DFT results

DFT (LDA) predicts that C26H12Br4FeO2S12 (C2/c) (+1% biaxial strain in the (001) plane) has a magnetic moment of 0.1 μ_B/atom.
DFT (LDA) predicts that Au2In2SnSb (R3m) has a V/N of 24 Å³ per atom.
DFT-PBEsol predicts that HfZrPt2AlBi (I-4) (-2% uniaxial strain along [001]) has a V/N of 21 Å³ per atom.
DFT-PBEsol predicts that YIn3B4O12 (R32) (at 16 GPa) (remark: doubtful) has a direction-averaged hole mass mh (harmonic mean) of 2.149 m_e.
DFT-PBEsol predicts that BaSrY2O5 (P-1) (P-1 order with 100% unlike pairs) has a V/N of 16 Å³ per atom.
DFT-PBEsol gives Cd5SnS5Se (Pm) (on the lattice of Pb5SnS5Se) an effective mass of electrons of 0.31 m_e.
N12 gives Ge2S3Se (Pm) (on the lattice of Hf2S3Se) a calculated VBM–CBM gap of 0.4 eV.
PBEsol+DMFT gives Co2P2O7 (C2/m) a maximum long-time d-shell magnetic moment in the paramagnetic phase of 2.914 μ_B and a max. instantaneous d moment of 2.929 μ_B.
HSE06+D3 gives AuAsS (Pca2_1) (-1.5% biaxial strain in the (001) plane) a calculated VBM–CBM gap of 0.9 eV.
DFT-r2SCAN gives Mg3Zn3SeTe5 (P3m1) an enthalpy of formation of -0.8 eV per atom.
PBEsol+DMFT gives MgTaCo6 (P4/mmm) a maximum long-time d-shell magnetic moment in the paramagnetic phase of 1.037 μ_B, a max. instantaneous d moment of 1.629 μ_B and a QP mass enhancement of 2.184.
HSE12s gives Sr3SnS (Pm-3m) a calculated Eg (direct) of 0.326 eV.